DFT results

Formula & Space group & System & Theory & Remark & Result \\
\hline
Si–Si bond rupture in aqueous medium with HF$_2$⁻ as the etching species (silicon represented by the cluster Si(SiH$_3$)F$_2$–SiH$_3$) & - & 1 further explicit water, etchant at 1 mol/L, an alternative to the lowest path found, associative path & ωB97M-V/C-PCM//B3LYP-D4 & this method missed its lab check; rough, as a constrained structure stands in for a saddle; with so few waters the barrier may be far off & ΔG‡(25 °C, largest rise from reactants or any earlier minimum) 62.1 kJ mol⁻¹ \\
amorphous SiO2 with 4.1 OH per nm² & - & band of the Hf-N stretch of N bonded to two C and Hf (the highest in wavenumber of 3 such; one mode per cell) at the reacting site after the step O-H* + Hf(NEtMe)4 → O-Hf(NEtMe)3* + HNEtMe, 1.5 nm² cell & rev-vdW-DF2 & one small patch, and a learned potential made the glass; the product may have lower forms & bond length averaged over the stretching bonds 2.010 Å \\
monoclinic HfO2 & P21/c & C on O's site next to Sc on Hf's site, charge 0, spin 1/2, on the O site with 3 Hf at a mean 2.08 Å, about C1 symmetry, nucleus: Hf with 6 O at 2.01 to 2.29 Å and 1 C at 2.49 Å, 2.49 Å from the atom with the most spin & HSE06 & - & site spin magnetisation (Voronoi-cell integration) 0.073 electrons; atomic s spin population ρ$_s$ (PAW sphere) 0.002 electrons; local p-channel spin population (PAW-sphere projection) 0.004 electrons; integrated d spin density inside the atomic PAW sphere 0.056 electrons \\
bare Ge(100), with buckled dimers (p(2×2)) & - & Se atom (in HSe; bonded to H, and to Ge of the surface) of reacted H2Se (split into HSe (on Ge) and H (on Ge)), coverage 0.78 per nm² & HSE06 ΔSCF on r²SCAN+rVV10 geometries & not checked against measurements; other products may be lower & ΔBE(Se 3d5/2) vs. gas-phase H$_2$Se (reference Se bonded to 2 H) -3.47 eV \\
clean Al(111) single-crystal surface & - & ordered monolayer of the sulfonic acid C8H18O3S (R-SO3H → RSO3* + ½ H2, R = octyl), 4.84 molecules per nm², 1 per cell & rev-vdW-DF2 & this kind of calculation missed its lab check; such tilts were far too large & θ$_{tilt}$ of the chains (vs surface normal) 35 ° \\
hydroxyl-covered (0001) face of alpha-Al$_2$O$_3$ with 15.3 bridged OH groups/nm² & - & loss peak (mostly the O-H stretch of OH bonded to two Al) in the infrared difference spectrum (after less before, reacting groups only, field normal to the surface, 20 cm-1 line width) of the step Ru(chd)(CO)3 → Ru(chd)(CO)2* + CO (chd = 1,3-cyclohexadiene), 1.4 nm² cell & r²SCAN+rVV10 & such values missed their lab check in r2SCAN+rVV10; the product may have lower forms & harmonic vibrational frequency 3806 cm⁻¹ \\
amorphous Ga-Zn mixed oxide with a molar Ga-to-Zn ratio of 2:1 & - & Ga atom (bonded to 4 O at 1.81 to 1.87 Å) (the highest in coupling of 4 such), defect-free, quenched sample 6 & HSE06 on r²SCAN geometries & such values missed their lab check; a learned potential made the glass & ⁷¹Ga NMR quadrupolar coupling parameter C_Q -13.8 MHz \\
elementary step SiICH₃* → SiCH₃* + I* over the silicon-terminated (021) facet of C49-phase TiSi₂ (axis convention a < c < b) & - & - & r²SCAN+rVV10//rev-vdW-DF2 & the same calculation in rev-vdW-DF2 missed its lab check; only an estimate, as no saddle converged & activation energy from the adsorbed reactant 0.24 eV \\